Compound & Space group & Functional & Lattice constant a [Å] & Cell parameter along the c axis [Å] \\
\hline
C1 Mn2 Zn1 & P6$_{3}$/mmc, No. 194 & r2SCAN & 2.864 & 12.73 \\